Calculated properties

According to HSE06 hybrid DFT, Zr on La's site in La3AgO6 in P2/m (site 2n at 0.39 0.5 0.23) (remark: further charges may be stable) has a transition level ε(+/0) measured from the VBM of 1.65 eV and a transition level ε(+/0) measured down from the CBM of 0.81 eV.
At the r²SCAN with HSE06 band edges level, an aluminum dopant on a zinc site (Al$_\text{Zn}$) in BeO$_{4}$Zn$_{3}$ in Pmn2$_{1}$ (4b site (0.25, 0.33, 0.5)) shows a transition level ε(+/0) measured down from the CBM of 0.06 eV.
At the r²SCAN with HSE06 band edges level, aluminum on the tellurium site (Al$_\text{Te}$) in AlO$_{6}$TeY in P-31c (in the growth regime where the defect forms most readily) (remark: further charges may be stable) shows a formation energy in the 0 charge state with the Fermi level at the valence band maximum of 5.44 eV, a formation energy in the -1 charge state with the Fermi level at the valence band maximum of 7.43 eV, a formation energy in the -2 charge state with the Fermi level at the valence band maximum of 9.29 eV and a formation energy in the -3 charge state with the Fermi level at the valence band maximum of 12.22 eV.
According to r²SCAN with HSE06 band edges, a nickel dopant on a gallium site (Ni$_\text{Ga}$) in luzonite-type In$_{0.25}$Ga$_{0.75}$P in P-43m has a ZPL energy for hole capture by the -2 charge state of 1.51 eV, a lattice relaxation energy for hole capture by the -2 charge state of 0.20 eV, a ⟨ħω⟩ (h⁺ capture, initial q = -2) of 26 meV, a lower bound on the electron–phonon coupling strength (Huang–Rhys S) for hole capture at defect charge -2 of 7.6, a classical activation barrier to radiationless hole capture at a centre of charge -2 of 2.15 eV and an emission peak energy for radiative hole capture in charge state -2 of 1.31 eV.